{"compound": "Ta0.7La0.3O1.6N0.4 on a GaN substrate", "method": "dielectric-dependent PBE0", "remark": "a learned potential made the glass", "computed insulator band gap [eV]": 4.247}
{"compound": "ZnAl2Te4 (100)/CaHBr (001)", "method": "r²SCAN+rVV10", "work of separation W_sep [J/m2]": 0.10, "minimum distance across the interface d_min [Å]": 3.71, "interface dipole potential step ΔV [eV]": -0.02}
{"compound": "orthorhombic BaTiO3 (100)/MgGeAs2 (100)", "method": "r²SCAN+rVV10", "work of separation W_sep [J/m2]": 1.36, "minimum distance across the interface d_min [Å]": 1.80, "interface dipole potential step ΔV [eV]": 0.03}
{"compound": "ZnO (10-10)/TaON (100)", "method": "r²SCAN+rVV10", "work of separation W_sep [J/m2]": 1.03, "minimum distance across the interface d_min [Å]": 1.89, "interface dipole potential step ΔV [eV]": -0.45}